DFT results

Within G0W0 from r2SCAN (with r2SCAN's spin-orbit coupling added), ZnAuGaS3 (space group Cm) is found to have a theoretical spin-orbit-corrected G0W0 minimum direct gap of 1.48 eV and a theoretical offset of the smallest direct gap above the band gap in G0W0 with SOC of 0.01 eV.
Within Boltzmann equation in r2SCAN, CsTbBeSe3 (space group #63) is found to have an average frequency-normalised phonon broadening at 300 K at the r2SCAN level of 10.2 %.